Computed values

compound  case  method  remark  0/-1 CTL referenced to the 4H-SiC VBM [eV]
near-interfacial interstitial H in a stack of nitrided SiO2 on the polar faces of 4H-SiC  SiO2/Si-face 4H-SiC(0001) after nitridation, within the amorphous SiO2 layer 3.5 Å from interface 1, q = +1: bound to 1 C, q = -1: bound to 1 Si  DFT-r2SCAN  one site in one model; a metastable level in HSE06; its depth differs with its charge; the same calculation in HSE06 missed its lab check  0.81